Calculated properties

Q: What does r2SCAN+SOC give for the (100) Zr3Ta2C5 surface (#12) (film thickness 9.3 Å) (remark: doubtful: it includes the strain energy of another functional's geometry)?
A: The surface energy is 4.3 J/m².

Task: estimate the HSE06 hybrid DFT result for the (10-11) surface of Mn3Ge (P63/mmc) (12.0 Å film).
Answer: theoretical band gap 0.0 eV
Experiment gives bulk Mn3Ge (phase not stated) a band gap of 0 eV (a metal, no gap).